First-principles data

formula; symmetry; case; method; remark; 600 K Seebeck coefficient when doped to 1e+18 carriers per cubic centimeter [μV K⁻¹]; 600 K Seebeck coefficient when doped to 1e+19 carriers per cubic centimeter [μV K⁻¹]; 600 K Seebeck coefficient when doped to 1e+20 carriers per cubic centimeter [μV K⁻¹]; 600 K Seebeck coefficient when doped to 1e+21 carriers per cubic centimeter [μV K⁻¹]
SrRh₂B₂; Fddd, no. 70; holes; r2SCAN with spin–orbit coupling; The undoped crystal's own electrons and holes change the coefficient by 10 μV/K or more up to 10²¹ per cm³ at 300 K, up to 10²¹ at 600 K and up to 10²¹ at 900 K, and the second set's often at heavier doping and lower temperature too. Those values hang on the overlap, and on giving electrons and holes the same relaxation time. r2SCAN can close a real gap. HSE06 gives these bands no gap; 21; 21; 22; 28